DFT results

crystal  space group  system  functional  remark  result
β-indium monoselenide  -  uniaxially strained by +2% along [1-100]  optB88-vdW  -  energy relative to the unstrained structure 1.925 meV/atom; uniaxial stress σ (positive in tension) 0.984 GPa
Ba2 O6 Tl1 V1  I4/m  -  HSE06 hybrid DFT  doubtful  calculated E<sub>g</sub> 2.60 eV
Ag1 Au1  I4<sub>1</sub>/amd  -  DFT (PBEsol)  -  in-plane ρλ product 10.03 10⁻¹⁶ Ω m²; c-axis resistivity–mean free path product 8.419 10⁻¹⁶ Ω m²
Au8 Mn1 Ni1 Sc2  I4/mmm  -  r2SCAN meta-GGA  -  net spin moment 0.40 μB/atom
CaIn2O4  P21/m  -  HSE06 hybrid DFT  -  formation energy -1.95 eV per atom
Cd5 Mg3 Se4 Te4  R3m  -  MACE-MPA-0 (machine-learned potential)  -  mean atomic volume 32.4 Å^3/atom
CaSb<sub>2</sub>O<sub>6</sub> (calcium metaantimonate)  C2/m  lattice fixed to that of CaV<sub>2</sub>O<sub>6</sub>  DFT (PBEsol)  -  static relative permittivity 10.7
Al1 As3 Ga2  P-3m1  -  GFN1-xTB (tight binding)  -  shear modulus (VRH average) 20.65 GPa; Hill-averaged Young's modulus 56.61 GPa; stiffness matrix element C11 100.6 GPa; stiffness matrix element C12 59.17 GPa; stiffness matrix element C13 60.04 GPa; stiffness matrix element C33 97.07 GPa
Ba<sub>2</sub>AlNbO<sub>6</sub> (barium aluminum niobate)  Fm-3m  -  MACE-MPA-0 (machine-learned potential)  -  mean atomic volume 13.1 Å^3/atom
Bi1 Cu1 Sn1  F-43m  at p = 3 GPa  r2SCAN meta-GGA  -  mean atomic volume 23.3 Å^3/atom
InGaB2P4  Amm2  -  BEEF-vdW  -  mean atomic volume 17.2 Å^3/atom
L12 NiPt<sub>3</sub>  Pm-3m  -  DFT-LDA  doubtful  spin polarisation near the Fermi level -38.61 %
D019 Fe3Ga  P63/mmc  +1.6% uniaxial strain along [0001], other dimensions held  HSE06 hybrid DFT  -  net spin moment 2.19 μB/atom
L10 VPt  -  +2% uniaxial deformation along [001], cell otherwise fixed  PBEsol+D3(BJ)-ATM  without LO-TO splitting  highest optical phonon frequency at Γ 226 cm-1
Al4 Pd1 Si1  R-3m  -  r2SCAN meta-GGA  -  mean atomic volume 17.4 Å^3/atom
Fe<sub>2</sub>PbO<sub>4</sub> spinel  -  -  HSE06 hybrid DFT  not the ground state  ν (Hill average) 0.425; polycrystalline longitudinal elastic wave velocity v<sub>l</sub> 5.135 km/s; speed of sound (shear waves, polycrystal) 1.858 km/s; Debye characteristic temperature from elastic data 266.9 K
Mg4ZnO5  I4/m  -  WC  doubtful: it includes the strain energy of another functional's geometry  formation energy -2.50 eV per atom
NiCuTe  F-43m  -  DFT (PBEsol)  -  N(E) within ~0.2 eV of E<sub>F</sub> 0.501 states/eV per atom; mean carrier speed at the Fermi energy 6.149 10⁵ m/s
Be2Zn3S2Se3  R3m  -  r2SCAN meta-GGA  -  hole eff. mass (directional harmonic avg.) 0.393 m_e
Ca3 Li2 P4 Zn2  P-3m1  -  r2SCAN meta-GGA  without LO-TO splitting  highest optical phonon frequency at Γ 511 cm-1
YVB4  P6/mmm  -  DFT-LDA  -  wavenumber of the lowest-lying optical phonon at the Brillouin zone centre (negative if imaginary) 223.5 cm-1
F6 Fr1 Pt1  R-3m  under biaxial strain of +1% in the (0001) plane  PET-MAD-S 1.6 (machine-learned potential)  doubtful: it relaxed to a cell whose proportions differ from the given one's by over 8%  wavenumber of the lowest-lying optical phonon at the Brillouin zone centre (negative if imaginary) 60.88 cm-1
PdNiSi2  Pmm2  -  r2SCAN meta-GGA  -  theoretical density 7.176 g/cm^3; average nearest-neighbour interatomic distance 2.355 Å; cell parameter a 3.194 Å; cell length b 3.276 Å; c lattice constant 4.894 Å; mean distance d<sub>avg</sub> of the 6 nearest atoms from the Pd site 2.477 Å
Au1 La1 O1 S1  Cmme  -  MACE-MPA-0+D3(BJ) (machine-learned potential)  -  wavenumber of the lowest-lying optical phonon at the Brillouin zone centre (negative if imaginary) 43.14 cm-1
ScAsO4  I41/a  -  RPA@r2SCAN  -  formation energy -2.56 eV per atom
Zn4CuSi  P4/mmm  -  r2SCAN meta-GGA  -  formation energy 0.08 eV per atom
Ag3 Bi1 Cd2 O6  C2/m  -  DFT (PBEsol)  -  bulk modulus B 101 GPa
RaSnF6  R-3  at 6 GPa  DFT (PBEsol)  -  calculated direct band gap 5.374 eV
H3 I1 Si1  Pmn2<sub>1</sub>  lattice fixed to that of SiH<sub>3</sub>Br  HSE06+D3  -  calculated direct band gap 4.703 eV
Mg2 Ti3  R-3m  under biaxial strain of -1.6% in the (0001) plane  r2SCAN+D3(BJ)  -  net spin moment 0.42 μB/atom
Ni2 Ti1  Fd-3m  uniaxially strained by +1.6% along [001]  EAM (force field)  -  wavenumber of the lowest-lying optical phonon at the Brillouin zone centre (negative if imaginary) 81.08 cm-1
MoP (molybdenum phosphide)  P6<sub>3</sub>/mmc  -  HSE12s  doubtful: it includes the strain energy of another functional's geometry  energy per atom referenced to the WC-type structure 62.28 meV/atom